DFT results

1. m-HfO2, (Si(Hf)–W(Hf)) defect complex, charge +1, spin 1/2, about C1 symmetry, nucleus: Hf with 7 O at 2.06 to 2.28 Å, 3.43 Å from the atom with the most spin: HSE atomic spin population (Voronoi partitioning) 0.005 electrons, s-orbital spin population in the atom's PAW sphere 0.001 electrons, integrated d spin density inside the atomic PAW sphere 0.004 electrons